Simulation summary

At the r²SCAN level, GaN:Sn (P63mc, [Sn] = 2.7×10²¹ cm⁻³, 6.25% of N sites) (neutral dopants on a regular lattice, r2SCAN cell of the dopant-free crystal) (remark: not checked against measurements) shows an average linear lattice strain if the cell were allowed to relax of 2.288 %, a relative change in lattice parameter c on relaxing the cell of 3.287 %, a strain ⊥ c expected on cell optimisation of 1.789 %, a dopant lattice expansion coefficient β = (Δa/a)/N of 8.33 Å³ and a calculated shift in band-gap energy when only the dopants' lattice strain is included of -0.510 eV.

According to r²SCAN, BAs (F-43m) with Mg on 3.12% of the B sites (1.1×10²¹ cm⁻³) (periodic array of neutral dopants, at the undoped r2SCAN lattice) (remark: not checked against measurements) has an average linear lattice strain if the cell were allowed to relax of 0.758 %, a dopant lattice expansion coefficient β = (Δa/a)/N of 6.64 Å³ and a calculated shift in band-gap energy when only the dopants' lattice strain is included of 0.024 eV.